As2 La1 O8 Sr1 (#82), tin atom occupying an arsenic lattice site (site 1 of 2), 1 out of 4; OFR2 (remark: doubtful: it includes the strain energy of another functional's geometry); substitutional energy: 1.98 eV
Ti₅Al₂C₃ MAX phase, ruthenium atom occupying an aluminum lattice site, 1 out of 8; HSE; substitutional energy: 1.58 eV
Zr3Fe (P4/mmm), Mn substituting for Fe, 1 in 8; r²SCAN (remark: doubtful); substitutional energy: -0.04 eV
hexagonal magnesium boronitride, gold atom occupying a boron lattice site, 1 out of 6; HSE (remark: doubtful: it includes the strain energy of another functional's geometry); substitutional energy: 6.01 eV
La1 P1 Rh1 (#109), barium atom occupying a lanthanum lattice site, 1 out of 10; r²SCAN; substitutional energy: 1.60 eV
HfNb3WC5 (R3m), Zr substituting for W, 1 in 4; OFR2 (remark: doubtful: it includes the strain energy of another functional's geometry); substitutional energy: -2.82 eV
H2 Li1 Na1 S2 (#5), iodine atom occupying a sulfur lattice site, 1 out of 8; PBEsol+D3(BJ) (remark: doubtful: it includes the strain energy of another functional's geometry); substitutional energy: 1.66 eV
Cu5 Sc1 (#216), lutetium atom occupying a scandium lattice site, 1 out of 4; PET-OMat-S (machine-learned potential); substitutional energy: -0.22 eV
P1 Sc6 Se2 Te3 (#12), yttrium atom occupying a scandium lattice site (site 2 of 2), 1 out of 18; r²SCAN; substitutional energy: -0.30 eV
YbZn11 (I41/amd), Ga substituting for Zn (site 1 of 3), 1 in 22; HSE; substitutional energy: 0.19 eV
MgLa4Ru (F-43m), Pt substituting for Ru, 1 in 4; r²SCAN+rVV10 (remark: doubtful: it includes the strain energy of another functional's geometry); substitutional energy: -1.75 eV
S2 Se5 Te1 Zr4 (#156), arsenic atom occupying a sulfur lattice site (site 1 of 2), 1 out of 6; rVV10; substitutional energy: 2.52 eV
titanium aluminium carbide 312 MAX phase, antimony atom occupying a titanium lattice site (3-fold site), 1 out of 24; r²SCAN+rVV10 (remark: doubtful: it includes the strain energy of another functional's geometry); substitutional energy: 4.75 eV
3R-silver indium oxide, aluminum atom occupying a silver lattice site, 1 out of 16; GGA-PBEsol (remark: doubtful); substitutional energy: -1.83 eV
Nb2Mn3Pt (R-3m), Zn substituting for Pt, 1 in 4; r²SCAN; substitutional energy: 0.99 eV
KNa2BO3 (Pmmn), Ag substituting for Na, 1 in 8; r²SCAN+D4; substitutional energy: 2.98 eV